Computed values

## oxygen interstitial near the heterointerface of an amorphous Al₂O₃ film on amorphous In₃GaZn₂O₈, 2.5 Å into the amorphous In3GaZn2O8 from interface 2, bonded to 1 Ga + 2 In + 1 Zn at charge +1, bonded to 3 In + 1 Zn at charge -2
TASK results
remark: one site in one model; shallow levels aren't counted
stable charge state at the VBM of amorphous In₃GaZn₂O₈: 0.00 e
equilibrium charge state at E_F = E_C in a-In₃GaZn₂O₈: -2 e

## C_O point defect close to the interface of amorphous HfO₂ on amorphous In₃GaZn₂O₈, 6.4 Å into the a-In₃GaZn₂O₈ from interface 2
HSE06 results
remark: one site in one model; shallow levels aren't counted; includes a wider rearrangement of the stack
stable charge state at the VBM of amorphous In₃GaZn₂O₈: 6 e
equilibrium charge state at E_F = E_C in a-In₃GaZn₂O₈: 4 e